Calculated properties

Ba5As4 (space group Cmce) by r2SCAN and r2SCAN+rVV10 → static dielectric constant 20.8